Calculations on an O atom (bonded to 3 In and 1 Zn; 3.69 Å from the defect) at an O vacancy (charge +2; the missing O was bonded to 3 In; nearest metals In at 2.0 Å, In at 2.3 Å, Zn at 3.3 Å, In at 3.3 Å and In at 3.6 Å) in amorphous indium zinc oxide with an atomic In:Zn ratio of 2:1 with r2SCAN (remark: such values missed their lab check; a learned potential made the glass; the structure isn't a minimum in HSE06; includes a lasting rearrangement of the glass) yield a quadrupole coupling C_Q of ¹⁷O of -2.25 MHz and a field-gradient asymmetry η of 0.02.
With LAK on r²SCAN geometries, we obtain for an O atom (bonded to 3 In and 1 Zn; 3.01 Å from the defect) at an O vacancy (charge +2; the missing O was bonded to 2 In and 1 Zn; nearest metals Zn at 2.1 Å, In at 2.5 Å, In at 2.5 Å, Zn at 2.6 Å and In at 3.4 Å) in amorphous indium zinc oxide with an atomic In:Zn ratio of 5:1 (remark: such values missed their lab check; a learned potential made the glass) a quadrupole coupling C_Q of ¹⁷O of 2.85 MHz.
With r2SCAN, we obtain for an O atom (bonded to 3 Ga; 2.50 Å from the defect) at an O vacancy with one H 2.4 Å away (charge -1; as H on metal; the missing O was bonded to 4 Ga; the metals nearest to the vacant site are Ga at 1.2 Å, Ga at 1.5 Å, Ga at 3.2 Å, Ga at 3.4 Å and Ga at 3.4 Å) in non-crystalline Ga2O3 (remark: such values missed their lab check; a learned potential made the glass; metals trap two of the electrons) a quadrupole coupling C_Q of ¹⁷O of 5.81 MHz and a field-gradient asymmetry η of 0.38.
Calculations on an O atom (bonded to 2 Ga and 1 Zn; 3.42 Å from the defect) at an O vacancy holding one H (charge +1; as H on metal; the missing O was bonded to 1 Ga and 3 Zn; nearest metals Ga at 1.8 Å, Zn at 2.0 Å, Zn at 2.3 Å, Zn at 2.8 Å and Ga at 3.4 Å) in amorphous 1:3:6 indium-gallium-zinc oxide with r2SCAN (remark: such values missed their lab check; a learned potential made the glass) yield a quadrupole coupling C_Q of ¹⁷O of 3.94 MHz and a field-gradient asymmetry η of 0.84.
Calculations on an O atom (neighbours Ga at 1.89 Å (which has 4 O), Ga at 1.92 Å (4 O), Ga at 1.97 Å (5 O); 2.43 Å from the defect) at an O vacancy holding one H (charge +1; as H on metal; the missing O was bonded to 3 Ga; nearest metals Ga at 1.7 Å, Ga at 2.0 Å, Ga at 2.3 Å, Ga at 3.3 Å and In at 3.5 Å) in amorphous indium gallium oxide with an atomic In:Ga ratio of 1:1 with HSE06 on r²SCAN geometries (remark: such values missed their lab check; a learned potential made the glass) yield a quadrupole coupling C_Q of ¹⁷O of 4.78 MHz and a field-gradient asymmetry η of 0.48.
With r2SCAN, we obtain for an O atom (of a hydroxyl; neighbours Ga at 1.85 Å (which has 4 O), In at 2.20 Å (6 O); H at 1.003 Å; 1.0 Å from the defect) at interstitial H (charge +1; as a hydroxyl; nearest metals Ga at 2.4 Å, Ga at 2.5 Å, In at 2.6 Å, Ga at 2.9 Å and In at 3.3 Å) in amorphous indium gallium oxide with an atomic In:Ga ratio of 1:2 (remark: such values missed their lab check; a learned potential made the glass; includes a lasting rearrangement of the glass) a quadrupole coupling C_Q of ¹⁷O of 6.49 MHz and a field-gradient asymmetry η of 0.67.
With r2SCAN, we obtain for an O atom (bonded to 2 In and 2 Zn; 3.54 Å from the defect) at interstitial H (charge -1; as a hydroxyl; nearest metals Zn at 2.2 Å, In at 2.5 Å, Zn at 2.5 Å, Zn at 2.6 Å and Zn at 2.7 Å) in amorphous indium zinc oxide with an atomic In:Zn ratio of 1:2 (remark: such values missed their lab check; a learned potential made the glass; it may ionize in a larger cell; metals trap two of the electrons, and in HSE06 such forms are almost never as stable as charge +1; includes a lasting rearrangement of the glass) a quadrupole coupling C_Q of ¹⁷O of 1.61 MHz and a field-gradient asymmetry η of 0.80.
Calculations on an O atom (bonded to 3 Zn; to 1 In and 3 Zn without the defect; 3.41 Å from the defect) at interstitial H (charge -1; as a hydroxyl; nearest metals In at 2.2 Å, Zn at 2.3 Å, Zn at 2.3 Å, Zn at 2.5 Å and Zn at 2.8 Å) in amorphous indium zinc oxide with an atomic In:Zn ratio of 1:1 with LAK on r²SCAN geometries (remark: such values missed their lab check; a learned potential made the glass; it may ionize in a larger cell; metals trap two of the electrons, and in HSE06 such forms are almost never as stable as charge +1) yield a quadrupole coupling C_Q of ¹⁷O of 4.82 MHz.
With HSE06 on r²SCAN geometries, we obtain for an O atom (bonded to 4 Zn; 3.65 Å from the defect) at an O vacancy (charge +2; the missing O was bonded to 3 In and 1 Zn; nearest metals In at 2.3 Å, In at 2.4 Å, In at 2.7 Å, Zn at 2.8 Å and Zn at 3.2 Å) in amorphous indium zinc oxide with an atomic In:Zn ratio of 1:5 (remark: such values missed their lab check; a learned potential made the glass; the sign means little, as η is near 1) a quadrupole coupling C_Q of ¹⁷O of -2.29 MHz.
With r2SCAN, we obtain for an O atom (bonded to 2 Ga and 2 Zn; 2.99 Å from the defect) at an O vacancy with one H 2.1 Å away (charge -1; as H on metal; the missing O was bonded to 1 In, 1 Ga and 1 Zn; the metals nearest to the vacant site are Zn at 1.5 Å, Ga at 1.6 Å, In at 2.4 Å, Ga at 3.1 Å and Zn at 3.3 Å) in amorphous 1:3:2 indium-gallium-zinc oxide (remark: such values missed their lab check; a learned potential made the glass; the structure isn't a minimum in HSE06; metals trap two of the electrons, and in HSE06 such forms are almost never as stable as charge +1) a quadrupole coupling C_Q of ¹⁷O of -1.82 MHz and a field-gradient asymmetry η of 0.64.
With HSE06 on r²SCAN geometries, we obtain for an O atom (bonded to 1 In, 1 Ga and 2 Zn at 1.86 to 2.44 Å) in amorphous 3:2:1 indium-gallium-zinc oxide (defect-free, quenched sample 7) (remark: such values missed their lab check; a learned potential made the glass) a quadrupole coupling C_Q of ¹⁷O of -1.71 MHz.
Calculations on an O atom (bonded to 2 Ga and 1 Zn; 3.73 Å from the defect) at an O vacancy holding one H (charge -1; as H on metal; the missing O was bonded to 1 Ga and 3 Zn; nearest metals Ga at 1.7 Å, Zn at 1.9 Å, Zn at 2.1 Å, Zn at 2.3 Å and Ga at 3.5 Å) in amorphous gallium zinc oxide with an atomic Ga:Zn ratio of 1:2 with r2SCAN (remark: such values missed their lab check; a learned potential made the glass; metals trap two of the electrons, and in HSE06 such forms are almost never as stable as charge +1) yield a quadrupole coupling C_Q of ¹⁷O of 5.98 MHz and a field-gradient asymmetry η of 0.44.